First-principles data

| formula | space group | theory | remark | energy of mixing from Sn4SSe2Te and Ge4SSe2Te in the P4mm structure [meV/atom] |
|---|---|---|---|---|
| Sn7GeS2Se4Te2 | I4mm | r²SCAN | doubtful: it includes the strain energy of another functional's geometry | 9.757 |